Calculated properties

Si2H6/h-BN (freestanding monolayer), 0.74 intact molecules per nm² by r2SCAN+rVV10 => shift in the local vacuum level above the surface upon adsorption 0.04 eV